Crystal	Symmetry	System	Functional	Remark	Result
the gas-phase oxidative addition PtCl2(CO) + SiHCl3 → PtH(SiCl3)Cl2(CO)	-	-	transition-state theory with Eckart tunneling on r²SCAN-D4//ωB97X-D3(BJ)	the same calculation in ωB97M-V missed its lab check on rates; overstated, as the saddle lies below the reactants; may be far slower at low pressure; another path may be far faster	log₁₀ of the rate coefficient in cm³ molecule⁻¹ s⁻¹ at 100 °C in the high-pressure limit -11.7; log₁₀ of the rate coefficient in cm³ molecule⁻¹ s⁻¹ at 200 °C in the high-pressure limit -12.5; log₁₀ of the rate coefficient in cm³ molecule⁻¹ s⁻¹ at 300 °C in the high-pressure limit -13.1; log₁₀ of the rate coefficient in cm³ molecule⁻¹ s⁻¹ at 400 °C in the high-pressure limit -13.4
HI* dissociation step to H* + I* on NiSi(111), Ni/Si termination, 6.0 I per nm² precoverage	-	surface cell area 1.16 nm²	optB88-vdW//rev-vdW-DF2	the same calculation in rev-vdW-DF2 missed its lab check on clean surfaces' barriers; an adsorbed state may be short-lived	E_TS − E_IS, with the adsorbed reactant as initial state 0.81 eV
LuCu2	Imma, No. 74	-	DFT-r2SCAN	not checked against measurements	ħ²ω_p² (Drude, E ∥ a) 37.9 eV²; squared Drude plasma frequency (ħω_p)² along b 20.4 eV²; squared Drude plasma frequency (ħω_p)² along c 17.7 eV²
decomposition of chemisorbed or physisorbed CH2 to surface-bound CH and H on Si/Ti-terminated Ti5Si3(0001)	-	-	rev-vdW-DF2	this method missed its lab check; the program warned about an electronic state	E_TS − E_IS, with the adsorbed reactant as initial state 0.52 eV
interstitial Mo in amorphous GeS2	-	charge state 0, averaged over the lowest-energy site in each cell	DFT-r2SCAN	a learned potential made the glass; the guest binds to a flaw of the glass in some cells	net Bader charge of Mo 1.43 e; total spin moment of the cell 0.0 μ_B
O-vacancy defect near the interface of an amorphous HfO2 film on amorphous SiO2 (model #2)	-	1.0 Å into the amorphous HfO2 from interface 1, total charge 0, reaction: the O vacancy + H2 → 2 H on its cations	r²SCAN+rVV10 + transition-state theory with a kT/h prefactor	one path at one site in one model; the H2 is bound to the site; not checked against measurements	log10 of the reverse-reaction rate per second with zero-point vibrational energy correction, 125 °C -3.9; log10 of the reverse-reaction rate per second with zero-point vibrational energy correction, 400 °C 3.2
a-In–Ga–Zn–O with cation ratio In:Ga:Zn = 2:1:1	-	Ga atom (bonded to 4 O; 3.45 Å from the defect) at an O vacancy with one H 2.1 Å away (charge -1; as H on metal; the missing O was bonded to 2 In and 1 Ga; the metals nearest to the vacant site are Ga at 1.5 Å, In at 1.7 Å, In at 2.3 Å, Ga at 3.8 Å and In at 3.9 Å)	DFT-r2SCAN	not checked against measurements; a learned potential made the glass; metals trap two of the electrons, and in HSE06 such forms are almost never as stable as charge +1; without the cell's charged background, about 0.2 eV higher per unit of positive charge; with the core hole its sign may differ	Ga 1s binding energy shift in the initial-state approximation, relative to the Ga mean in the pristine film 0.11 eV; initial-state Ga 1s core-level binding energy shift relative to the same atom in the defect-free structure -0.02 eV
am-HfO2 with a surface F concentration of 6.7 at./nm²	-	surface Hf atom (bonded to 4 O and F, and to 2 F of the adsorbate; 3.3 Å below the adsorbate-free surface's top heavy atom) beside reacted NF3 (split into NO (with O from the slab, with no bond to the surface) and 3 × F (on Hf)), surface coverage 0.84 nm⁻²	r²SCAN+rVV10	one small patch, and a learned potential made the glass; the surface is metastable, as it has a lower form; other products may be lower	shortest Hf–O bond length 2.04 Å; longest Hf-O bond distance 2.11 Å; bond length d(Hf-F) 2.04 Å; smallest r(Hf–F) to the adsorbed species 2.03 Å; largest Hf(surface)–F(adsorbate) bond distance 2.72 Å
monoclinic ZrO2	-	substitutional chlorine impurity at the oxygen site (Cl_O), oxygen site having 3 zirconium neighbours, mean distance 2.09 Å, excess of spin-up over spin-down worth 1 μB at charge +2 and 0 μB at charge +1	DFT-HSE06	one charge is never the lowest (negative U); the host also self-traps holes; from an extrapolated curve; such barriers missed their lab check, and real ones can be far lower	classical barrier for hole capture at charge state +1 (configuration-coordinate diagram) 0.14 eV; hole capture barrier from Marcus theory (initial charge state +1) 0.15 eV
(-111) surface of β-ZrF4	-	ligand transfer F* + AlCl(CH3)2 → CH3* + AlFCl(CH3), which hands CH3 to a top Zr atom (originally bonded to 6 F), 1.80 nm² surface cell	rev-vdW-DF2//r²SCAN+rVV10	not checked against measurements	energy of the most stable bound configuration located relative to reactants at infinite separation -1.27 eV; ΔE (most strongly bound state found → separated products) 1.79 eV
ordered AlSb0.75As0.25	P-43m, No. 215	potassium at an interstitial site (K_i), ordered phase of the alloy	r²SCAN+rVV10	-	Q_Bader(K), q = +1 0.60 e
V_O(2H) in amorphous InGaZnO4 obtained with a 3 K/ps quench	-	site-averaged value	HISS + transition-state theory with r²SCAN prefactors	a learned potential made the glass; not checked against measurements; in r2SCAN it would probably ionise first at some sites	log10(rate/s⁻¹) at T = 100 °C, metal-bound H hopping to another metal by the lowest-barrier path, charge 0 2.0
a-In-Ga-O (cation ratio In:Ga = 1:1)	-	O atom (bonded to 1 In and 2 Ga; 3.20 Å from the defect) at interstitial H (charge +1; as a hydroxyl; nearest metals Ga at 2.4 Å, Ga at 2.7 Å, In at 2.8 Å, In at 2.8 Å and In at 2.8 Å)	LAK on r²SCAN geometries	such values missed their lab check; a learned potential made the glass	C_Q (e²qQ/h) of ¹⁷O 5.03 MHz
a rearranged form of hydroxylated tetragonal SrTiO3(001), SrO-ended, with OH that bridge two Sr and lattice OH, after replacing 1.7 OH per nm² by F	-	1.21 nm² cell	r²SCAN+rVV10	-	highest occupied energy level in the top half of the slab with respect to vacuum -5.52 eV; E_CBM − E_vac for the slab's top half -2.94 eV
Si	Fd-3m, No. 227	Ti_Si at the 60° perfect dislocation, Burgers vector 1/2⟨110⟩, line along ⟨110⟩, glide plane (111), core structure: glide set, with a 5/7 ring and its core atoms paired along the line, one defect per 15.4 Å of line	HSE06 on r²SCAN geometries	the same calculation in r2SCAN missed its lab check	binding energy to the dislocation (positive = attractive) at a Fermi level 0.23 eV above the VBM 1.51 eV; binding energy to the dislocation (positive = attractive) at a Fermi level 0.73 eV above the VBM 1.51 eV
Mg adatom on Cu(110)	-	-	transition-state theory on r²SCAN+rVV10	this method missed its lab check on barriers	hop frequency per pathway in the easiest direction at 25 °C 2e+10 s⁻¹; hop frequency per pathway in the easiest direction at 100 °C 5.3e+10 s⁻¹
bond-breaking step N2O* → NO* + nitrogen adatom on iridium (111) with a preadsorbed PF3 density of 2.9 nm⁻²	-	surface cell area 1.03 nm²	rev-vdW-DF2	the barrier may be too high, as the path starts above the reactants' lowest state; the saddle has no imaginary mode on a rigid slab; an earlier saddle may be higher	breaking N–N bond length in the transition state 2.08 Å; q_Bader(ads) at the TS -0.69 e; ZPVE correction to the forward barrier height -0.02 eV
ordered Hf0.5Zr0.5O2	Pc, No. 7	tantalum–aluminum defect pair (Ta_Hf–Al_Zr), polar orthorhombic phase, Hf and Zr in alternate (001) planes, charge +1, spin 1/2, about C1 symmetry, nucleus: O with 1 Al at 1.98 Å, 1 Zr at 2.04 Å and 1 Hf at 2.15 Å, 2.43 Å from the atom with the most spin	DFT-HSE06	a lower, rearranged state exists	Fermi contact hyperfine coupling a_iso of ¹⁷O -24.3 MHz; ¹⁷O dipolar hyperfine coupling T (A∥ = a_iso + 2T) -20.3 MHz; ¹⁷O quadrupole coupling constant -1.47 MHz; nuclear quadrupole coupling asymmetry η 0.67; ∫(ρ↑ − ρ↓) dV over the atom's Voronoi cell 0.118 electrons; local s-channel spin population (PAW-sphere projection) 0.004 electrons
amorphous Ga-Zn oxide (Ga:Zn = 1:2)	-	Zn atom (bonded to 4 O at 1.85 to 2.08 Å), defect-free, quenched sample 7	LAK on r²SCAN geometries	such values missed their lab check; a learned potential made the glass	⁶⁷Zn quadrupole coupling C_Q (eQV_zz/h) 30.0 MHz
adsorbate-free Ru(0001)	-	band of the Si-C stretch of CH3 bonded to Si (the lower in wavenumber of 2 such; one mode per cell) at the reacting site after the step SiMe3* → SiMe2* + Me* (earlier: SiMe3(NMe2) dissociates at its bond to NMe2), cell area 1.0 nm²	DFT-PBEsol	not checked against measurements; the product may have lower forms	surface-normal component of the infrared intensity per cell 0.2 km/mol
rock salt ZnO with Na on 4.17% of the cation sites and Al on 4.17% of the cation sites	-	stress-free, one quasi-random Zn44Na2Al2O48 cell	DFT-r2SCAN	the same calculation in r2SCAN+rVV10 missed its lab check	energy referenced to the wurtzite polymorph 174.1 meV per formula unit
a-In–Ga–Zn–O with cation ratio In:Ga:Zn = 1:4:1	-	In atom (bonded to 6 O; 3.90 Å from the defect) at interstitial H (charge -1; as H on metal; nearest metals Ga at 1.6 Å, Zn at 1.8 Å, Ga at 2.8 Å, Ga at 2.9 Å and Ga at 3.0 Å)	HSE06 on r²SCAN geometries	such values missed their lab check, which had only other elements; a learned potential made the glass; usually not the lowest form at this charge	C_Q (e²qQ/h) of ¹¹⁵In 67 MHz
a single Zr adatom on W(211)	-	-	transition-state theory on RPBE with PBEsol's prefactor	the same calculation in r2SCAN+rVV10 missed its lab check on barriers; the prefactor is assumed, and may be tenfold off	site-exchange rate per path with a top-layer atom, 25 °C 2e-24 s⁻¹; site-exchange rate per path with a top-layer atom, 100 °C 3.7e-17 s⁻¹; site-exchange rate per path with a top-layer atom, 250 °C 6.9e-09 s⁻¹; site-exchange rate per path with a top-layer atom, 400 °C 0.00027 s⁻¹
wurtzite AlN	P63mc, No. 186	zirconium–scandium defect pair (Zr_Al–Sc_Al), most stable geometry for each charge state	DFT-r2SCAN	not checked against measurements	P_min (q = 0), lowest principal value of the elastic dipole tensor P_ij (P > 0 for expansion) 19.9 eV; second-largest principal component of the elastic dipole tensor for charge state 0 (positive if the defect expands the lattice) 22.5 eV; highest principal component of the elastic dipole tensor, P_max (charge state 0, positive for expansion of the host) 26.3 eV